First-principles data

With PBEsol, we obtain for a film with its surfaces parallel to the (111) planes of Ag3In (roughly 10 Å in thickness, outermost In sites occupied by Sn) an average nearest-neighbor distance of 2.899 Å, a vertical distance between the top and bottom atoms of 7.636 Å and a distance from a substituent to the closest unsubstituted atom of the slab of 2.936 Å.
Calculations on a 2D sheet of Sn3GeSe8 (P2/m, no. 10) (1 ML) with HSE06@PBE yield an electron affinity χ of 5.23 eV.
Calculations on Li2La2Si3 (Cmcm, no. 63) with LDA (remark: doubtful: it includes the strain energy of another functional's geometry) yield a formation energy from the elements of -0.66 eV atom⁻¹.
Calculations on a 2D sheet of GeBrI (P3m1, no. 156) (3L) with rev-vdW-DF2 yield an average nearest-neighbor distance of 2.899 Å, a vertical distance between the top and bottom atoms of 16.62 Å and a mean layer spacing of 6.618 Å.
With PBEsol, we obtain for the (110) surface of vacancy-ordered double perovskite Cs2SnCl6 (Fm-3m) (11.0 Å film) an ionization potential (IP) of 7.13 eV.
With PET-OMat-S (machine-learned potential), we obtain for the (0001) surface of Au2Cu (P-3m1) (19.9 Å film) a surface energy per unit area of 0.62 J/m².
With PBE, we obtain for tellurium at the selenium position (Te(Se)) in chalcopyrite CuInSe2 (I-42d, no. 122) (substituted fraction x = 1/16) a calculated ε(lowest unoccupied) − ε(highest occupied) of 0.000 eV.
Calculations on the (010) surface of Ba2CuO3 (Immm) (8.2 Å film) with PBEsol yield a surface energy per unit area of 0.69 J/m².
Calculations on Nb3Co5Ni3 (Cm, no. 8) with PBEsol yield a net magnetic moment μ of 0.23 μB/atom.
Calculations on K4SeS (P4/mmm, no. 123) with r2SCAN yield a calculated band gap E_g of 2.62 eV.
Calculations on Ga3Al2P4As (R3m) with HSE06 yield a calculated lowest direct bandgap of 2.223 eV.
With HSE06@PBE, we obtain for a film with its surfaces parallel to the (100) planes of ZrO2 (roughly 9 Å in thickness, outermost Zr sites occupied by Hf) an electron affinity χ of 1.31 eV.